Computed values

Hf2SSe3 (P-3m1), P-3m1 order with 25% unlike pairs; LDA (remark: doubtful: the gap is so narrow that the bands may be inverted); harmonic mean of the directional hole effective masses: 0.245 mₑ
MnCoPt3Pd3 (P-4m2), -3.6% uniaxial strain along [001]; GGA-PBEsol; net magnetic moment μ: 0.94 μB/atom
10H-ZnS (P63mc), started as P63mc (form 1); PET-OMat-S+D3(BJ) (machine-learned potential); E_form: -0.87 eV per atom [measured: ZnS (phase not stated): formation enthalpy = -201.8 kJ/mol (298 K)]
ScPb2TaO6 (Pmm2), -2% [001] uniaxial strain; HSEsol; calculated energy band gap: 3.64 eV
SbNiS3 (C2/m), under 4.5 GPa; LDA; volume per atom: 17.3 Å³ per atom
ordered Cd0.5Zn0.5O (Pmc21), +2% [001] uniaxial strain; B3LYP; calculated minimum vertical band gap: 1.880 eV
Si3C2Ge (Imm2); vdW-DF-C09; volume per atom: 13.3 Å³ per atom
La2Ru3Fe3Si4 (P2/m), -1% uniaxial strain along [010]; MACE-MPA-0 (machine-learned potential); volume per atom: 16.1 Å³ per atom
CaIn (Pm-3m); GGA-PBEsol; volume per atom: 27.4 Å³ per atom
RuMoN2 (P3m1); PET-OMat-S (machine-learned potential); E_form: 0.01 eV per atom
ordered MgS0.25Se0.25Te0.5 (Pm); GGA-PBEsol; E_form: -1.03 eV per atom
GeBiGaSe4, isolated sheet, with the lattice vectors of GeBiSbSe4; r²SCAN; ionization potential (IP): 5.82 eV